We ran optB88-vdW on S substituting for N (site 2 of 2) in Ti4CN3 [P4/mmm] (1 in 12) (remark: doubtful: it includes the strain energy of another functional's geometry) and found that its ΔE_sub is 2.52 eV.
When Bi substituting for Ge (site 2 of 2) in HfZrGe2O8 [I-4] (1 in 4) is calculated with SevenNet-l3i5 (machine-learned potential), the ΔE_sub is 3.16 eV.
We ran GGA-PBEsol on Cr_Sn in Cd2Sn2GeO8 [P-1] (1 of 4 replaced) (remark: doubtful: it relaxed to a cell whose proportions differ from the given one's by over 8%) and found that its ΔE_sub is -0.59 eV.
When Zr_Mn in MnB2 (manganese diboride) [P6/mmm] (1 of 8 replaced) is calculated with GGA-PBEsol (remark: doubtful), the ΔE_sub is -0.83 eV.
When Au_Mg in ilmenite-type magnesium metasilicate (1 of 14 replaced) is calculated with PBE+D3(BJ) (remark: doubtful: it includes the strain energy of another functional's geometry), the ΔE_sub is 8.66 eV.
We ran GGA-PBEsol on P_C (site 4 of 6) in MoSiC2 [P3m1] (1 of 24 replaced) and found that its ΔE_sub is -1.09 eV.
We ran DFT-LDA on In_Si (next to 4 Co) in CoNiSi4 [P4/nmm] (1 of 32 replaced) and found that its ΔE_sub is 1.87 eV.
We ran PBEsol+D3(BJ) on In_Al in CdAl2S4 (cadmium aluminum sulfide) [I4_1/amd] (1 of 8 replaced) (remark: doubtful: it includes the strain energy of another functional's geometry) and found that its ΔE_sub is 1.43 eV.
We ran r2SCAN+SOC on In substituting for Ga (site 3 of 5) in Ga5PAs4 [Cm] (1 in 15) (remark: doubtful: it includes the strain energy of another functional's geometry) and found that its ΔE_sub is 0.32 eV.
When Te_Sb in chalcopyrite-type zinc tin antimonide (1 of 16 replaced) is calculated with optB88-vdW (remark: doubtful: it includes the strain energy of another functional's geometry), the ΔE_sub is -0.29 eV.
When In substituting for Ir in RuIr [R-3m] (1 in 16) is calculated with GGA-PBE, the ΔE_sub is 1.08 eV.
We ran BLYP on Zn substituting for Mg in Mg2VBr6 [P-31m] (1 in 6) (remark: doubtful: it includes the strain energy of another functional's geometry) and found that its ΔE_sub is 2.27 eV.
When Ti substituting for Ta in VTaC2 [R-3m] (1 in 7) is calculated with DFT-LDA, the ΔE_sub is -0.82 eV.
We ran DFT-LDA on Bi_Ge (6-fold site) in ZrGe3Si2N8 [Imm2] (1 of 6 replaced) (remark: doubtful: it includes the strain energy of another functional's geometry) and found that its ΔE_sub is 5.05 eV.
When P substituting for O in Li8S3O [Pm-3m] (1 in 4) is calculated with r2SCAN meta-GGA (remark: doubtful: it includes the strain energy of another functional's geometry), the ΔE_sub is 4.40 eV.
When Bi_Hg in Cd2HgZnTe4 [I-4] (1 of 4 replaced) is calculated with GGA-PBE (remark: doubtful), the ΔE_sub is 1.20 eV.